Computed values

1. tetragonal CrAsO4 (I41md): PBE0 largest site-resolved magnetic moment 2.37 μB, net magnetization 0.00 T, energy of the lowest non-ferromagnetic order relative to the ferromagnetic state -12 meV per magnetic atom
2. rhombohedral K2AgCuF6 (R3): r²SCAN (remark: the magnetic order is undecided) largest site-resolved magnetic moment 1.20 μB, net magnetization 0.15 T, energy of the lowest non-ferromagnetic order relative to the ferromagnetic state 0.0 meV per magnetic atom
3. tetragonal Co2InTe3 (I-4m2): r²SCAN largest site-resolved magnetic moment 2.05 μB, net magnetization 0.00 T, unsigned degree of spin polarisation at EF 0.0 %, energy of the lowest non-ferromagnetic order relative to the ferromagnetic state -67.7 meV per magnetic atom
4. Sm2Bi (P-62m): r²SCAN (remark: 4f moments left out) largest site-resolved magnetic moment 0.25 μB, net magnetization 0.15 T, unsigned degree of spin polarisation at EF 26 %, energy of the lowest non-ferromagnetic order relative to the ferromagnetic state 5 meV per magnetic atom
5. GdHfSn (Pnma): r²SCAN largest site-resolved magnetic moment 7.33 μB, net magnetization 1.29 T, unsigned degree of spin polarisation at EF 10 %, energy of the lowest non-ferromagnetic order relative to the ferromagnetic state 2 meV per magnetic atom
6. tetragonal Li2BaMn2As3 (P-4m2): r²SCAN largest site-resolved magnetic moment 4.12 μB, net magnetization 0.61 T, unsigned degree of spin polarisation at EF 100 %, energy of the lowest non-ferromagnetic order relative to the ferromagnetic state 17.4 meV per magnetic atom
7. TlVF3 (P63/mmc): r2SCAN+rVV10 largest site-resolved magnetic moment 2.13 μB, net magnetization 0.00 T, energy of the lowest non-ferromagnetic order relative to the ferromagnetic state -147 meV per magnetic atom
8. trigonal CsMnIO6 (P312): r²SCAN largest site-resolved magnetic moment 2.49 μB, net magnetization 0.00 T, energy of the lowest non-ferromagnetic order relative to the ferromagnetic state -4 meV per magnetic atom
9. orthorhombic Li5Mn6N6 (C222): r²SCAN largest site-resolved magnetic moment 3.29 μB, net magnetization 0.00 T, unsigned degree of spin polarisation at EF 0.0 %
10. trigonal NaMn2F6 (P-31c): GGA-PBE largest site-resolved magnetic moment 3.82 μB, net magnetization 0.92 T, unsigned degree of spin polarisation at EF 100 %, energy of the lowest non-ferromagnetic order relative to the ferromagnetic state 26 meV per magnetic atom
11. cubic RbW2O6 (Fd-3m): r²SCAN largest site-resolved magnetic moment 0.23 μB, net magnetization 0.09 T, unsigned degree of spin polarisation at EF 100 %
12. CuV2O4 (Fd-3m): GGA-PBE largest site-resolved magnetic moment 1.04 μB, net magnetization 0.00 T, unsigned degree of spin polarisation at EF 0.0 %, energy of the lowest non-ferromagnetic order relative to the ferromagnetic state -7 meV per magnetic atom
13. monoclinic K2Tl3Mo2I11 (C2/m): r2SCAN+U largest site-resolved magnetic moment 2.49 μB, net magnetization 0.00 T, energy of the lowest non-ferromagnetic order relative to the ferromagnetic state -78 meV per magnetic atom
14. monoclinic Mn3F7 (Cc): r2SCAN+U largest site-resolved magnetic moment 4.13 μB, net magnetization 0.00 T, energy of the lowest non-ferromagnetic order relative to the ferromagnetic state -7 meV per magnetic atom
15. BaFe4S7 (P1): r²SCAN largest site-resolved magnetic moment 3.37 μB, net magnetization 0.00 T
16. trigonal Li3Cr3V2S8 (P-3m1): r²SCAN largest site-resolved magnetic moment 2.73 μB, net magnetization 0.42 T, energy of the lowest non-ferromagnetic order relative to the ferromagnetic state -99 meV per magnetic atom
17. CoAsO4 (P312): r2SCAN+U (remark: the magnetic order is undecided) largest site-resolved magnetic moment 2.72 μB, net magnetization 0.00 T, unsigned degree of spin polarisation at EF 0.0 %, energy of the lowest non-ferromagnetic order relative to the ferromagnetic state -3 meV per magnetic atom
18. orthorhombic ScMoO2(OH)2 (Fdd2): r2SCAN+U largest site-resolved magnetic moment 1.75 μB, net magnetization 0.00 T, energy of the lowest non-ferromagnetic order relative to the ferromagnetic state -4 meV per magnetic atom
19. monoclinic LiY4RhSi4 (P21/m): r²SCAN largest site-resolved magnetic moment 0.23 μB, net magnetization 0.07 T, unsigned degree of spin polarisation at EF 7 %, energy of the lowest non-ferromagnetic order relative to the ferromagnetic state 3 meV per magnetic atom
20. orthorhombic RuOCl2 (Immm): r2SCAN+rVV10 largest site-resolved magnetic moment 0.56 μB, net magnetization 0.00 T, energy of the lowest non-ferromagnetic order relative to the ferromagnetic state -59 meV per magnetic atom
21. monoclinic CaMn2F10 (C2): r2SCAN+U (remark: the magnetic order is undecided) largest site-resolved magnetic moment 2.38 μB, net magnetization 0.00 T, energy of the lowest non-ferromagnetic order relative to the ferromagnetic state 0.0 meV per magnetic atom
22. NiPO4 (P3121): r²SCAN (remark: the magnetic order is undecided) largest site-resolved magnetic moment 1.96 μB, net magnetization 0.45 T, energy of the lowest non-ferromagnetic order relative to the ferromagnetic state 0.0 meV per magnetic atom
23. hexagonal La5FeGe3 (P63/mcm): r²SCAN largest site-resolved magnetic moment 2.44 μB, net magnetization 0.05 T, unsigned degree of spin polarisation at EF 80 %, energy of the lowest non-ferromagnetic order relative to the ferromagnetic state 90 meV per magnetic atom
24. cubic Cs2LiFe(CN)6 (Fm-3m): r2SCAN+rVV10 (remark: the magnetic order is undecided) largest site-resolved magnetic moment 0.85 μB, net magnetization 0.04 T, energy of the lowest non-ferromagnetic order relative to the ferromagnetic state 0.0 meV per magnetic atom